First-principles data

1. surface reaction BBr(ads) → B(ads) + Br(ads) on Mo(110): rev-vdW-DF2 (remark: not checked against measurements) surface reaction energy ΔE, each adsorbate in its own cell -0.89 eV
2. N2O* dissociation to NO* and N* on the PhEt-covered Ru(0001) surface (1.3 PhEt/nm²), 1.59 nm² cell, PhEt: ethylbenzene: optB88-vdW//rev-vdW-DF2 (remark: not checked against measurements) surface reaction energy ΔE, each adsorbate in its own cell -2.03 eV
3. elementary step SiH2CH2CHCH2* + * → CH2CHCH2* + SiH2* on Si-terminated NiSi2(111): optB88-vdW//rev-vdW-DF2 (remark: not checked against measurements) surface reaction energy ΔE, each adsorbate in its own cell 0.34 eV
4. methylated amorphous SiO2 (a model of SiOCH), with 2.8 Si-CH3 and 1.4 OH per nm², reaction O-H* + HfCp2Me2 → O-Hf(C5H5)Me2* + CpH (HfCp2Me2 = bis(cyclopentadienyl)dimethylhafnium), 1.45 nm² cell: r2SCAN+rVV10 (remark: not checked against measurements; one patch of a glass that a learned potential made; the slab may have a lower form) energy of the adsorbed products relative to the separated reactants -0.81 eV, reaction energy including product desorption, relative to the separated reactants -0.35 eV, energy cost of desorbing the volatile by-product 0.46 eV
5. reaction Ni(EtCp)2* → Ni(cyclo[C(CHCH3)CHCHCHCH])(EtCp)* + H* on Ni(111): rev-vdW-DF2 (remark: this method puts whole depositions too far uphill) surface reaction energy ΔE, each adsorbate in its own cell -1.76 eV
6. the reaction CF3C(O)O* → CF3CO* + O* on Rh(211): r2SCAN+rVV10//rev-vdW-DF2 (remark: not checked against measurements; the slab's lower magnetic state isn't used) surface reaction energy ΔE, each adsorbate in its own cell 0.20 eV
7. the reaction Ir(Cp)* → Ir(cyclo[CCHCHCHCH])* + H* on Ir(111): r2SCAN+rVV10//rev-vdW-DF2 (remark: this method puts whole depositions too far uphill) surface reaction energy ΔE, each adsorbate in its own cell 0.55 eV
8. amorphous Si3N4 bearing 4.3 fluorine atoms and 4.3 NH groups per square nanometer, reaction RuO4 → RuO4* (in which the surface's N-Si bond parts), 1.16 nm² of surface per supercell: optB88-vdW//r2SCAN+rVV10 (remark: not checked against measurements; its edge-sharing tetrahedra may be unusually reactive; one patch of a glass that a learned potential made; the slab has a lower form) energy of the adsorbed products relative to the separated reactants -0.22 eV
9. H atom transfer from adsorbed SiHN(CH3)2 to the Si-terminated (112) surface of tetragonal MoSi2, leaving SiN(CH3)2*: r2SCAN+rVV10//rev-vdW-DF2 (remark: not checked against measurements; the surface itself rearranges) surface reaction energy ΔE, each adsorbate in its own cell 0.19 eV